DFT results

Crystal; Space group; Theory; Sizes of spin moments (with spin-orbit coupling, Nb) [μB]
NbO8P2Pb; C2/m; r²SCAN; 0.45